DFT results

With RPA@r2SCAN, we obtain for CsI2Cl in R-3m a CsCl3–CsI3 mixing energy (R-3m endmembers as reference) of 131.9 meV per atom.